Computed values

compound; system; theory; remark; result
low-cristobalite SiO2(101) with 4.9 single silanol groups per square nanometre; "reaction O-HfCl3* + MeNH2 → O-HfCl2(NHMe)* + HCl (co-reactant's ligand exchange; following O-H* + HfCl4 → O-HfCl3* + HCl; the grafted Hf is bonded to one O and one OH of the surface), 1.63 nm² supercell"; r2SCAN+rVV10; the saddle may be that of another motion; "net charge of the reacting Hf atom from Bader analysis of the transition state 2.54 e; net charge of the reacting Cl atom from Bader analysis of the transition state -0.30 e; net charge of the reacting N atom from Bader analysis of the transition state -1.32 e; net charge of the reacting H atom from Bader analysis of the transition state 0.32 e"
a-HfO2 slab with 6.7 surface OH per nm²; "reaction MeSH → SMe* + H* (by S-H scission; MeSH = methanethiol), surface cell area 1.19 nm²"; r2SCAN+rVV10; "one patch of a glass that a learned potential made; other bonds change too"; "qB(reacting Hf, TS) from Bader charge analysis 2.67 e; qB(reacting O, TS) from Bader charge analysis -1.27 e; qB(reacting S, TS) from Bader charge analysis -0.46 e; qB(reacting H, TS) from Bader charge analysis 0.42 e"
clean Mo(110) surface; "reaction Hf(NMe2)4 → Hf(NMe2)3* + NMe2* (Hf(NMe2)4 = tetrakis(dimethylamido)hafnium) at a full inhibitor layer of acetylacetone (enol) (bound by Hacac → C5H7O2* + ½ H2; 3.3 per nm²), less one molecule per cell,, surface cell area 1.54 nm²"; r2SCAN+rVV10; an unconfirmed saddle; "qB(reacting Hf, TS) from Bader charge analysis 2.44 e; qB(reacting N, TS) from Bader charge analysis -1.21 e"
clean Ru(0001) surface; "reaction HfCl4 → HfCl3* + Cl* at a full inhibitor layer of 1,2,4-triazole (bound by triazole → C2H3N3*; 3.8 per nm²), less one molecule per cell,, surface cell area 1.57 nm²"; r2SCAN+rVV10; "an unconfirmed saddle; the inhibitors move aside, over an unknown barrier"; "qB(reacting Hf, TS) from Bader charge analysis 2.19 e; qB(reacting Cl, TS) from Bader charge analysis -0.55 e"